DFT results

bare monoclinic HfO2(-111), surface Hf atom (bonded to 6 O and H; 0.9 Å below the adsorbate-free surface's top heavy atom) beside reacted B2H6 (rearranged), coverage 0.76 per nm² by PBEsol ΔSCF on r2SCAN+rVV10 geometries (remark: its lab check passed, but had no case like this; its calibration, in a metal, may not carry over; other products may be lower; less sure for a transition metal in a compound) => core-level Hf 4f7/2 binding energy (from the vacuum level of the adsorbate-free surface, calibrated to one measured line) 21.29 eV